{"formula": "amorphous phase of In-Ga-Zn-O with 1:3:2 cation stoichiometry", "case": "metal atom (of those within 4 Å) whose 1s level changes most at an O vacancy (charge +2)", "xc": "HSE06 ΔSCF on r²SCAN geometries", "remark": "not checked against measurements; a learned potential made the glass; some sites include a lasting rearrangement of the glass", "scatter (1σ) of the core-level Ga 2p binding-energy shift (over 14 sites where that is Ga) [eV]": 0.23, "scatter (1σ) of the core-level In 3d binding-energy shift (over 6 sites where that is In) [eV]": 0.48, "scatter (1σ) of the core-level Zn 2p binding-energy shift (over 13 sites where that is Zn) [eV]": 0.56}